At the r²SCAN on a learned potential's geometries level, one oxygen atom introduced into the amorphous W2N structure (mean of the per-cell values) (remark: a learned potential made the glass; too high, as those sites weren't relaxed in DFT) shows a median energy of metastable sites above the most stable site of 2.57 eV. According to r²SCAN on a learned potential's geometries, one fluorine atom introduced into the amorphous Ta50N32O18 structure (mean of the per-cell values) (remark: a learned potential made the glass; too high, as those sites weren't relaxed in DFT) has a median energy of metastable sites above the most stable site of 2.89 eV.